formula  system  functional  density of states N(E) averaged over approximately EF ± 0.2 eV [states/eV per atom]
NbWGe2Si2  (100)-oriented film, about 12 Å thick (on the ordered crystal's own axes), with Pt for the outermost Ge  LDA  0.495